With RPBE on r2SCAN geometries, we obtain for the point defect Mn_{Ni} in intermetallic Ni₂Al₃ in P3̄m1 (remark: not checked against measurements) a heat of solution of manganese (references: bulk Mn and bulk Ni) of 1.65 eV. Calculations on N trapped at a vacancy of Ta in TaSi2 in P6222 (N next to 4 Si, including the vacancy's formation, N taken from N2 gas, removed Ta referred to the pure element) with RPBE on rescaled r2SCAN geometries (remark: not checked against measurements) yield an E_sol (no ZPE) of 4.20 eV and an energy of dissolution (r2SCAN ZPVE included) of 4.22 eV. Calculations on the point defect K_{W} in tungsten mononitride (WN) in Pm3̄m (Δμi ≤ 0 and vacancy E_f ≥ 0 as the only bounds on the rich limits, no limits from other compounds) with RPBE on r2SCAN geometries (remark: not checked against measurements) yield a dissolution energy of K from bulk K (W-rich) of 7.53 eV and a dissolution energy of K from bulk K (N-rich) of 7.06 eV. Calculations on Re on Ir's site in IrO2 in P42/mnm with PBEsol on r2SCAN geometries (remark: not checked against measurements) yield a heat of solution of rhenium (references: bulk Re and bulk Ir) of -1.62 eV. Calculations on N trapped at a vacancy of C in titanium monocarbide (TiC) in Fm3̄m (N coordinated by 6 Ti, vacancy formation energy included, N referenced to N₂ gas and removed C to elemental C) with RPBE on rescaled r2SCAN geometries (remark: not checked against measurements) yield an E_sol (no ZPE) of -1.64 eV and an energy of dissolution (r2SCAN ZPVE included) of -1.62 eV. Calculations on an extra Mo atom in amorphous MgSiO3 (charge +2, Fermi level at mid-gap, mean over cells' lowest sites) with DFT-r2SCAN (remark: not checked against measurements; a learned potential made the glass; the glass settled further in some cells) yield an incorporation energy with respect to bulk Mo of 3.04 eV and a formation energy with μ_Mo set to the energy of an isolated Mo atom of -2.57 eV. Calculations on an extra Mo atom in amorphous Y2Si2O7 (charge +2, Fermi level at mid-gap, mean over cells' lowest sites) with DD-PBE0 on r2SCAN geometries (remark: not checked against measurements; a learned potential made the glass) yield a formation energy with μ_Mo set to the energy of an isolated Mo atom of -3.79 eV. Calculations on the point defect Sc_{Nb} in niobium mononitride (NbN) in P6̄m2 with RPBE on r2SCAN geometries (remark: not checked against measurements) yield a heat of solution of scandium (references: bulk Sc and bulk Nb) of -0.10 eV. With optB86b-vdW on r2SCAN geometries, we obtain for the point defect Nb_{Ti} in titanium aluminum nitride TiAlN₂ in I4₁/amd (ordered alloy) (remark: not checked against measurements) a heat of solution of niobium (references: bulk Nb and bulk Ti) of 1.65 eV. Calculations on one H2O molecule in amorphous La2Hf2O7 (at one cell's lowest site, centred 2.28 Å from the nearest atom of the undisturbed glass, closest contact H to O 1.76 Å) with r2SCAN on r2SCAN+rVV10 geometries (remark: not checked against measurements; a learned potential made the glass; bonds of the glass change; for the intact gas, which may also react with the glass; the energy may include a settling of the glass; a lower site may be missing) yield an insertion energy (from the gas phase, negative when bound) of -0.73 eV. With DFT-r2SCAN, we obtain for the point defect Cd_{Si} in palladium silicide (Pd₂Si) in P6̄2m (lowest-energy inequivalent site) (remark: not checked against measurements) a heat of solution of cadmium (references: bulk Cd and bulk Si) of 0.97 eV. With PBEsol on rescaled r2SCAN geometries, we obtain for F trapped at a vacancy of Ni in nickel disilicide (NiSi₂) in Fm3̄m (F coordinated to 2 Si, one Si atom shifted from its own site onto the Ni sublattice, vacancy formation energy included, F referenced to F₂ gas and removed Ni to elemental Ni) (remark: not checked against measurements) an E_sol (no ZPE) of 1.47 eV and an energy of dissolution (r2SCAN ZPVE included) of 1.50 eV. Calculations on the point defect Geᵢ in Ti₂CN in I4₁/amd (ordered alloy) with DFT-r2SCAN (remark: not checked against measurements; it pushes an atom of N off its site) yield an E_sol(Ge) vs. bulk Ge of 9.02 eV. With DFT-r2SCAN, we obtain for the point defect Rh_{C} in tungsten semicarbide (W₂C) in P3̄1m (lowest-energy inequivalent site) (remark: not checked against measurements) a dissolution energy of Rh with bulk Rh and diamond as reference states of 4.16 eV. Calculations on an extra Ta atom in amorphous SiO2 (charge +1, Fermi level at mid-gap, mean over cells' lowest sites) with HSE06 on r2SCAN geometries (remark: not checked against measurements; a learned potential made the glass) yield a formation energy with μ_Ta set to the energy of an isolated Ta atom of -4.38 eV. Calculations on one H2 molecule in Ta₃N₅ (amorphous) (energetically preferred site in one glass model, centered 2.44 Å from the nearest atom of the unperturbed network, closest approach H–N at 2.24 Å) with PBE0-D3(BJ) on r2SCAN+rVV10 geometries (remark: not checked against measurements; a learned potential made the glass; for the intact gas, which may also react with the glass) yield an insertion energy (from the gas phase, negative when bound) of -0.22 eV.